Calculated properties

Task: estimate the r2SCAN result for rhombohedral Np3Tl2LiO12 (R-3m).
Answer: basal-plane hole effective mass 2.0 m0 and hole effective mass along c 3.1 m0

Task: estimate the r2SCAN+rVV10 result for triclinic C23H30O9 (P1).
Answer: hole mass 19° off [1−1−1] 14 m0 and mh* (20° from b*) 36 m0

Task: estimate the r2SCAN+rVV10 result for monoclinic C6H21Cl3N2 (P21).
Answer: mh* along b 8.2 m0 and hole effective mass along c 10 m0

Task: estimate the r2SCAN+rVV10 result for Ca5SnSe6 (C2/m).
Answer: hole mass 6° off [101] 1.1 m0, mh* along b 2.7 m0 and hole mass 7° off [10−1] 6.6 m0

Task: estimate the r2SCAN+rVV10 result for monoclinic ZrNaKS3 (C2/c).
Answer: hole mass 6° off [10−1] 0.95 m0, hole mass 4° off [101] 1.3 m0 and mh* along b 2.0 m0

Task: estimate the r2SCAN+rVV10 result for C21H19P (P1).
Answer: effective mass of holes at 3° to the a-axis 1.3 m0, hole effective mass at 7° from the normal to the ab plane 5.8 m0 and mh* (7° from b*) 29 m0

Task: estimate the r2SCAN+rVV10 result for Tl2CuCl2F2 (Cmce).
Answer: hole effective mass along c 0.65 m0, mh* along b 0.65 m0 and hole effective mass along a 2.6 m0

Task: estimate the r2SCAN result for tetragonal cuprous fluoride (I41/amd).
Answer: basal-plane hole effective mass 8.7 m0 and hole effective mass along c 1.8 m0

Q: What does r2SCAN give for orthorhombic CuGd2RbSeS3 (Cmcm)?
A: The hole effective mass along a is 0.42 m0, the hole effective mass along c is 1.6 m0 and the mh* along b is 12 m0.

Measurements on GaSe (phase not stated) find a hole mass of 0.8 m_e (in the basal plane).
Task: estimate the r2SCAN+rVV10 result for monoclinic gallium(II) selenide (C2/m).
Answer: hole mass 2° off [10−1] 0.14 m0, mh* along b 0.93 m0 and hole effective mass at 22° from the normal to the ab plane 1.8 m0

Task: estimate the r2SCAN+rVV10 result for PdTeCl2 (P-1).
Answer: hole mass 23° off [11−1] 0.87 m0, hole mass 10° off [111] 3.0 m0 and hole mass 19° off [1−10] 5.8 m0

Q: What does r2SCAN+rVV10 give for CaTbInBr6 (P-31c)?
A: The basal-plane hole effective mass is 0.83 m0 and the hole effective mass along c is 0.72 m0.

Q: What does r2SCAN+rVV10 give for Rb3Sc2UTe6 (C2/m)?
A: The mh* along b is 2.9 m0 and the hole effective mass along a is 2.9 m0.

Task: estimate the r2SCAN+U+rVV10 result for trigonal MnHoCsCl6 (P312).
Answer: basal-plane hole effective mass 9.9 m0 and hole effective mass along c 17 m0

Task: estimate the r2SCAN+rVV10 result for orthorhombic C7H8S3 (P212121).
Answer: hole effective mass along a 4.8 m0, hole effective mass along c 7.0 m0 and mh* along b 12 m0

Task: estimate the r2SCAN+U result for orthorhombic ferric vanadate (Imma).
Answer: hole effective mass along a 2.1 m0, hole effective mass along c 3.6 m0 and mh* along b 3.8 m0